Simulation summary

crystal; system; theory; remark; surface energy σ [J m⁻²]
alpha-LiSiNO; (100) face, 7.8 Å slab; WC; doubtful: it includes the strain energy of another functional's geometry; 1.81